Computed values

Formula	Space group	Functional	Drop in the HSE06 lowest direct gap relative to the band gap on expanding the volume by 1% [meV]
rhombohedral B2CaO6Ti	R-3, #148	derived from HSE06 under pressure (with r2SCAN's cells and pressures)	0.000